Calculated properties

At the r2SCAN level, the (001) surface plane of tetragonal ZrSiSb (P4/nmm) shows a work function φ of 4.95 eV.

According to r2SCAN, the (11-23) surface plane of rhombohedral Fe6Ga (R-3m) has a work function φ of 4.27 eV.

At the r2SCAN level, the (10-10) surface plane of hexagonal Ge2Nb9S6 (P-62m) shows a work function φ of 4.49 eV.

At the r2SCAN level, the (10-13) surface of Ti2TaO2N (P3121) shows a work function φ of 3.67 eV.

At the r2SCAN+rVV10 level, the (110) surface plane of cubic MgPtTe (F-43m) shows a work function φ of 4.01 eV.

According to PBEsol, the (133) surface of Zr6CuAu2 (Fmmm) has a work function φ of 3.92 eV.

At the r2SCAN level, the (10-11) surface of Hf2AlN MAX phase (P63/mmc) shows a work function φ of 3.97 eV.

According to r2SCAN, the (112) surface plane of orthorhombic ScNiGa2 (Cmcm) (non-spin-polarized) has a work function φ of 4.28 eV.

According to r2SCAN, the (112) surface plane of tetragonal Ac3Cu4Si4 (P-4m2) has a work function φ of 3.30 eV.

At the r2SCAN level, the (111) surface plane of tetragonal HfZr2Ge (P4_2/n) shows a work function φ of 3.86 eV.

According to r2SCAN, the (221) surface plane of monoclinic Lu2NiSi6 (C2/m) (non-spin-polarized) has a work function φ of 4.16 eV.

At the r2SCAN level, the (130) surface plane of orthorhombic Ti4SiN2 (Cmcm) shows a work function φ of 3.83 eV.